Simulation summary

According to LDA, orthorhombic Ge₂Sn₂S₃Te (space group #38) has an average electron effective mass of 0.34 m₀.

According to PBEsol, triclinic Mg₄Sn₃GeN₈ (space group #1) has an average electron effective mass of 0.17 m₀.

At the PBEsol level, orthorhombic KLaTi₂O₆ (space group #44) shows an average electron effective mass of 0.86 m₀.

According to MS1, rhombohedral BaPbTe₂ (space group #166) has an average electron effective mass of 0.24 m₀.

According to r2SCAN, rhombohedral CsSbSTe (space group #160) has an average electron effective mass of 0.19 m₀.

At the r2SCAN level, Hf2PbSiO8 (space group Cmm2) shows an average electron effective mass of 0.41 m₀.

At the LDA level, rhombohedral LiFeF₆ (space group #148) (remark: doubtful) shows an average electron effective mass of 2.83 m₀.

According to r2SCAN, monoclinic AgCuAl₂S₂Te₂ (space group #5) has an average electron effective mass of 0.23 m₀.

According to r2SCAN, rhombohedral In₄AlN₅ (space group #160) has an average electron effective mass of 0.05 m₀.

According to r2SCAN, rhombohedral CsScSSe (space group #160) has an average electron effective mass of 0.64 m₀.

At the r2SCAN level, tetragonal CuMgZnAlTe₄ (space group #82) shows an average electron effective mass of 0.15 m₀.

According to r2SCAN, monoclinic Fr₂CsK₃I₆ (space group #12) has an average electron effective mass of 0.34 m₀.